DFT results

With r2SCAN, we obtain for the oxygen vacancy (V_O) in cubic yttrium oxide [No. 206] (charge +2, atom: Y with 5 O at 2.13 to 2.27 Å, 2.6 Å from the defect) a ground-state Bader charge of Y of 2.16 e and a Δq_Bader(Y) relative to the pristine bulk of -0.04 e.